First-principles data

[r²SCAN] Ga2W5Hf in P-4m2, No. 115: calculated band gap = 0.00 eV
[PBEsol] FeNbF6 in Fm-3m, -0.5% biaxial strain in the (001) plane: density of states within about 0.2 eV of the Fermi level = 0.592 states/eV per atom, spin polarisation near the Fermi level = -100 %, largest spin moment on one atom = 3.448 μB, energy relative to the unstrained cell = 0.496 meV/atom, mean in-plane stress, positive in tension = -1.082 GPa